Calculated properties

Compound; Symmetry; Case; Functional; Remark; Result
rutile TiO2 with 1 Al for Ti and 1 interstitial H in 8 formula units; -; lowest arrangement found, (110) film clamped to the lattice of MoO2, space group P1; PBEsol; not checked against measurements; "strain energy relative to the stress-free cell 147.9 meV per formula unit; mean in-plane stress (positive if tensile) -6.7 GPa; strain imposed on the film's plane through the basal lattice constant (positive if tensile) 5.64 %; strain imposed on the film's plane through lattice constant c (positive if tensile) -5.50 %"
Al in place of one Ir atom 4.4 Å below the Al/Ir-terminated IrAl(110) surface; -; -; rev-vdW-DF2; -; "height of Al above the clean surface's top atoms -4.31 Å; displacement of Al from the lattice site 0.12 Å; distance from Al to the nearest Al 2.68 Å; distance from Al to the nearest Ir 2.83 Å; Bader charge of Al 1.39 e; largest displacement of a host atom 0.13 Å"
non-crystalline In-Zn oxide of metal composition In:Zn = 1:2; -; "O atom (bonded to 1 In and 3 Zn; 3.88 Å from the defect) at an O vacancy holding one H (charge +1; as H on metal; the missing O was bonded to 4 In; nearest metals In at 1.9 Å, In at 2.2 Å, In at 2.5 Å, Zn at 2.9 Å and In at 2.9 Å)"; HSE06 on r2SCAN geometries; "such values missed their lab check; a learned potential made the glass"; quadrupole coupling C_Q of ¹⁷O 3.53 MHz
gaseous RuHCl3⁻; -; doublet, anion of: trichlorohydridoruthenium; ωB97X-D3(BJ); a ground state's spin is unsure; "Hirshfeld charge on the Ru atom 0.26 e; Hirshfeld charge on the H atom -0.09 e; least positive Hirshfeld charge on one Cl atom -0.41 e; most positive Hirshfeld charge on one Cl atom -0.34 e; Hirshfeld spin population on the Ru atom 0.82; Hirshfeld spin population on the H atom -0.01"
CHFBr⁺ + H + 2e⁻ channel in electron ionization of gaseous CH2FBr; -; -; B2GP-PLYP-D3(BJ)//ωB97X-D3(BJ); this method's mean absolute error is over its lab check's limit; thermochemical threshold energy at 0 K 12.43 eV
gas-phase dissociative electron attachment e⁻ + TiCp(OMe) → TiCp⁻ + OCH3; -; -; PBE0-D3(BJ)//ωB97X-D3(BJ); "not checked against measurements; a ground state's spin is unsure"; thermochemical threshold energy at 0 K 4.50 eV
tetragonal (P42/nmc) ZrO2 with In on 12.5% of the cation sites and Ta on 12.5% of the cation sites; -; stress-free, one quasi-random Zr24In4Ta4O64 cell; r2SCAN; "not checked against measurements; the tetragonal cell has distorted in this method"; "shortest edge of the pseudocubic cell 5.085 Å; middle edge of the pseudocubic cell 5.102 Å; longest edge of the pseudocubic cell 5.314 Å"
4H-silicon carbide; -; substitutional F on the C site (F_C), lowest-energy configuration for each charge state; r2SCAN; not checked against measurements; "lowest principal value of the elastic dipole (positive if it expands the crystal) (charge 0) -5.6 eV; middle principal value of the elastic dipole (positive if it expands the crystal) (charge 0) 12.5 eV; highest principal value of the elastic dipole (positive if it expands the crystal) (charge 0) 20.5 eV"
α-alumina; R-3c, #167; substitutional La on the Al site (La_Al), charge +1, spin 1/2, about C1 symmetry, nucleus: Al with 6 O at 1.84 to 1.98 Å, 1.88 Å from the atom with the most spin; PBEsol on HSE06 geometries; -; "quadrupole coupling eQVzz/h of ²⁷Al 1.59 MHz; net spin on the atom (in its Voronoi cell) -0.003 electrons"
CH3CH2OH* + F* → CH3CH2O* + HF* on Ir(111); -; -; harmonic transition-state theory on rev-vdW-DF2; this method missed its lab check on barriers; log10 of the backward rate constant in s⁻¹ (300 °C, per site at unit coverages) 12.8
amorphous InGaZnO4 of low density (5.53 g/cm³); -; "O atom (neighbours Ga at 1.82 Å (which has 4 O), Zn at 1.98 Å (5 O), In at 2.14 Å (4 O); 2.4 Å from the defect) at an O vacancy (charge 0; the missing O was bonded to 1 In and 2 Ga; nearest metals Ga at 1.6 Å, In at 1.7 Å, Ga at 2.5 Å, Zn at 3.0 Å and Ga at 3.5 Å)"; HSE06 on r2SCAN geometries; "such values missed their lab check; a learned potential made the glass"; "quadrupole coupling C_Q of ¹⁷O 5.51 MHz; field-gradient asymmetry η 0.36"
O_i defect in amorphous In-Ga-Zn oxide, cation ratio In:Ga:Zn = 1:1:4; -; defect charge state -1, first coordination shell of O: 2 Zn at 1.96 and 2.08 Å, 1 In at 2.15 Å; r2SCAN; a learned potential made the glass; Bader charge of that O -0.98 e
a-SiO2 slab with 4.1 surface OH per nm²; -; "reaction MoF6 → MoF5* + F* at a full inhibitor layer of trimethoxy(propyl)silane (bound by Si(nPr)(OMe)3 + H* → SiC5H13O2* + CH4O; 2.8 per nm²), less one molecule per cell,, simulation cell cross-section 1.45 nm²"; rev-vdW-DF2//r2SCAN+rVV10; "not checked against measurements; an unconfirmed saddle; one patch of a glass that a learned potential made; the slab has a lower form"; "transition-state energy (relative to the separated reactants) 0.39 eV; activation barrier (from the adsorbed state) 0.83 eV"
gas-phase dissociation GeMe3(iPr) → GeMe3 + iPr; -; -; PBE0-D3(BJ)//ωB97X-D3(BJ); not checked against measurements; bond dissociation energy at 0 K 2.99 eV
gas-phase dissociative ionization e⁻ + ZnMe(hmds) → ZnMe + hmds⁺ (rearranged) + 2 e⁻; -; hmds: bis(trimethylsilyl)amido; ωB97M-V//ωB97X-D3(BJ); not checked against measurements; thermochemical threshold energy at 0 K 9.64 eV
gas-phase DEA reaction SiH3I + e⁻ → SiH3 + I⁻; -; -; CCSD(T)//ωB97X-D3(BJ); not checked against measurements; thermochemical threshold energy at 0 K 0.13 eV